DFT results

| compound | space group | method | elastic modulus c46 [GPa] |
|---|---|---|---|
| Bi4MnTe7 | C2/m | r²SCAN+rVV10 | 0.9 |